Simulation summary

HSE06+D3(BJ) predicts that C20H16Br4FeS8Se8 (space group P-1, triclinic) (-2.4% biaxial strain in the (010) plane) has a theoretical band gap of 0.00 eV. PBEsol+DMFT predicts that Ti2VAu (space group P4/mmm) has a theoretical band gap of 0.00 eV. sX-LDA gives AgCNO (space group P2_1/m, monoclinic) a theoretical band gap of 3.41 eV. LDA gives AgIn2MnTe4 (space group I-42m, tetragonal) (-1.5% biaxial strain in the (001) plane) a theoretical band gap of 0.00 eV. r2SCANh predicts that Cu2HgSSe3Sn (space group Cm, monoclinic) (-0.5% uniaxial strain along [001]) has a theoretical band gap of 0.35 eV. HSE06 gives CuGaSe4Sn (space group I-4, tetragonal) (-1% biaxial strain in the (001) plane) a theoretical band gap of 1.57 eV. Measurements on unstrained CuGaSe4Sn (tetragonal) find a band gap of 1.42 eV. evGW0@PBEsol gives B2F3I3 (space group P-6, hexagonal) (at 1 GPa) a theoretical band gap of 4.83 eV. HSE06+D3 predicts that C6H10F6N2Si (space group P2/c, monoclinic) (at 2 GPa) has a theoretical band gap of 5.38 eV.